PET-OMat-S (machine-learned potential) predicts that Fe5Pb (space group P4/mmm, tetragonal) has an incompressibility of 102 GPa.